Compound & Space group & System & Theory & Remark & Result & measured \\
\hline
PbSnS2 & #166 & Cu_{Sn} center, sublattice concentration 1/8 & r²SCAN+rVV10+SOC & doubtful: it includes the strain energy of another functional's geometry & substitution energy 0.90 eV & - \\
(110)-oriented chalcopyrite zinc tin nitride surface & #122 & film thickness 5.0 Å & r²SCAN & - & ionization potential 5.44 eV & - \\
PtPd3Sb & C2/m & Au substituting for Pd (next to 6 Pd, 1 Pt and 5 Sb), 1 in 18 & BEEF-vdW & doubtful: it includes the strain energy of another functional's geometry & substitution energy 0.61 eV & - \\
Ca3GeN3 & #148 & - & GGA-PBEsol & - & calculated band gap 0.58 eV & - \\
KGeF2Cl & P21/m & neutral K interstitial, 40-atom cell & r²SCAN & - & largest shift of a host atom 1.140 Å & - \\
Al6P2As3Sb & #156 & Ge_{As} center (site 3 of 3), sublattice concentration 1/9 & HSE & - & substitution energy 2.04 eV & - \\
CuBC4N4 & P-43m & Co substituting for Cu, 1 in 4 & r²SCAN & - & lattice constant a 5.380 Å; mean distance from the doped site to its 4 nearest neighbours 1.905 Å; change in volume per atom -0.289 % & - \\
MgV2O4 & #141 & Fe_{V} center, sublattice concentration 1/8 & HSE & - & density of states within about 0.4 eV of the Fermi level 0.000 states/eV per atom; net spin moment of the cell 3 μB; largest spin moment on one atom 4.154 μB & - \\
uranyl metaborate (UB2O6) & #15 & 2D form, 1 layer thick & HSE12s & - & calculated smallest direct gap 5.628 eV; hole mass (harmonic mean over directions) 4.335 m_e & - \\
Hf2S3Se & #164 & 2D form, 2 layers thick & r²SCAN+D3(BJ) & - & cleavage energy 0.34 J/m² & - \\
cadmium metasilicate (CdSiO3) & #148 & - & HSE & - & lattice constant a 4.878 Å; lattice constant c 15.10 Å; density 6.036 g/cm³; mean distance to the nearest neighbour 1.865 Å; mean distance from Si to its 6 nearest neighbours 1.802 Å & CdSiO3 (rhombic): density = 4.93 g/cm³ \\
SrCuCrAs2 & I-4m2 & (100) surface, 8.0 Å film & GGA-PBEsol & - & net magnetic moment 0.60 μB per atom & - \\